Compound & Symmetry & Case & Functional & Remark & Result \\
\hline
CaLaGa₄ & F4̄3m & cell parameters taken from CaLaAl₄ & HSE06 & - & calculated band gap E_g 0.0 eV \\
Mg5RhZn & P4/mmm & - & PBEsol+DMFT & - & largest long-lived d-shell local moment in the paramagnetic state 0.026 Bohr magnetons; largest unscreened (instantaneous) d-shell local moment 0.837 Bohr magnetons; mass enhancement m*/m 1.012 \\
Ni8Zn5HgGe2 & Cmmm & +2.4% biaxial strain in the (001) plane & PBEsol & - & cell volume per atom 12 Å^3/atom \\
HfSTe & R3̄m & - & rev-vdW-DF2 & - & cell volume per atom 26 Å^3/atom \\
KSmSe2 & R-3m & - & PBEsol+SOC & - & total magnetic moment per atom 1.2 μB/atom \\
Y3HfZn2Al6 & R3m & - & PET-OMat-S (machine-learned potential) & - & elastic constant C44 61.79 GPa; Poisson's ratio (Voigt–Reuss–Hill average) 0.197; longitudinal sound speed in the polycrystalline material 5.587 km s⁻¹; polycrystalline shear wave velocity 3.430 km s⁻¹; Debye temperature from elastic wave velocities 420.7 K \\
MnFe₆Ge₆ & P6/mmm & +2% strain applied along the [112̄0] axis & r2SCAN & - & average lateral strain -0.417 % \\
TaNbW₄ & C2/m & - & PET-MAD-S 1.6 (machine-learned potential) & - & cell volume per atom 17 Å^3/atom \\
CaHgGe & P4/nmm & - & PBEsol & - & average DOS within approximately ±0.2 eV of the Fermi level 0.295 states/eV per atom; energy relative to the P63/mmc phase 57.15 meV per atom \\
CrNi5P & P4/mmm & - & MACE-MPA-0 (machine-learned potential) & - & incompressibility 189 GPa \\
K2TeBr4I2 & C2/m & -1% biaxial strain in the (010) plane & PBEsol & - & cell volume per atom 36 Å^3/atom \\
YScZr6Cu4 & Pmm2 & - & HSE06 & doubtful: it includes the strain energy of another functional's geometry & energy per atom referenced to the I4mm atomic arrangement 1.072 meV per atom \\
NaSrGeNbO₆ & F4̄3m & - & r2SCAN & - & calculated band gap E_g 3.5 eV \\
BaPt₃Cu₂ & P6/mmm & +1.2% strain applied along the [0001] axis & PET-OMAD-S (machine-learned potential) & - & strain energy per atom 1.373 meV per atom; σ (uniaxial, tension positive) 2.051 GPa \\
C₁₆H₁₀ZnN₄O₂ & P1̄ & +1.2% strain applied along the [100] axis & rVV10 & doubtful & electron band mass 4.84 m_e \\
Ta₂V₂CrRh & Cm & - & PBEsol & - & cell volume per atom 14 Å^3/atom \\